Simulation summary

Task: estimate the r2SCAN+rVV10 result for TlAgTe (space group Pnma).
Answer: lowest optical phonon frequency ω_opt(Γ) 22 cm^-1, maximum zone-center phonon frequency with LO-TO splitting 137 cm^-1 and average frequency of the IR-active modes 49 cm^-1

Q: What does r2SCAN+rVV10 give for Cs6CdTe4 (space group P6_3mc)?
A: The lowest optical phonon frequency ω_opt(Γ) is 27 cm^-1, the maximum zone-center phonon frequency with LO-TO splitting is 132 cm^-1 and the average frequency of the IR-active modes is 70 cm^-1.

Task: estimate the r2SCAN+rVV10 result for TlPd2Se3 (space group R-3m).
Answer: lowest optical phonon frequency ω_opt(Γ) 43 cm^-1 and maximum zone-center phonon frequency with LO-TO splitting 246 cm^-1

Q: What does r2SCAN+rVV10 give for LiBeF3 (space group Cc)?
A: The lowest optical phonon frequency ω_opt(Γ) is 84 cm^-1 and the maximum zone-center phonon frequency with LO-TO splitting is 1094 cm^-1.

Task: estimate the r2SCAN+D4 result for Te2SeO7 (space group P-1).
Answer: lowest optical phonon frequency ω_opt(Γ) 62 cm^-1, maximum zone-center phonon frequency with LO-TO splitting 1019 cm^-1 and lowest principal static relative permittivity 7.31

Q: What does r2SCAN+rVV10 give for Fe2P-type BaCl2?
A: The lowest optical phonon frequency ω_opt(Γ) is 47 cm^-1, the maximum zone-center phonon frequency with LO-TO splitting is 231 cm^-1 and the average frequency of the IR-active modes is 88 cm^-1.

Task: estimate the r2SCAN+rVV10 result for sulvanite-type Cu3TaTe4.
Answer: lowest optical phonon frequency ω_opt(Γ) 64 cm^-1 and highest vibrational frequency 228 cm^-1

Q: What does r2SCAN+rVV10 give for Ga4GeS4 (space group I-4)?
A: The lowest optical phonon frequency ω_opt(Γ) is 98 cm^-1, the maximum zone-center phonon frequency with LO-TO splitting is 367 cm^-1 and the Pekar factor 1/ε_∞ − 1/ε_0 is 0.0453.

Task: estimate the r2SCAN+rVV10 result for RbSO4F (space group P-1).
Answer: lowest optical phonon frequency ω_opt(Γ) 58 cm^-1 and maximum zone-center phonon frequency with LO-TO splitting 1338 cm^-1

Q: What does r2SCAN+rVV10 give for NaBaLaCl6 (space group P3)?
A: The lowest optical phonon frequency ω_opt(Γ) is 69 cm^-1, the maximum zone-center phonon frequency with LO-TO splitting is 244 cm^-1 and the average frequency of the IR-active modes is 133 cm^-1.

Q: What does r2SCAN+rVV10 give for Pd2HgP2S2 (space group P21/c)?
A: The lowest optical phonon frequency ω_opt(Γ) is 23 cm^-1 and the maximum zone-center phonon frequency with LO-TO splitting is 479 cm^-1.

Task: estimate the r2SCAN+rVV10 result for Rb2SeI2Br4 (space group I4/m).
Answer: lowest optical phonon frequency ω_opt(Γ) 14 cm^-1 and maximum zone-center phonon frequency with LO-TO splitting 238 cm^-1